Calculated properties

DFT (r2SCAN) run on orthorhombic Al6Fe6Ca [Immm] finished: mean Bader basin volume (Ca) = 12.1 Å³, mean Bader basin volume (Fe) = 17.4 Å³, mean Bader basin volume (Al) = 11.3 Å³
DFT (r2SCAN) run on tetragonal SnCu2GeAs4 [I-4] finished: mean Bader basin volume (Cu) = 15.7 Å³, mean Bader basin volume (Sn) = 24.8 Å³, mean Bader basin volume (Ge) = 19.6 Å³, mean Bader basin volume (As) = 26.1 Å³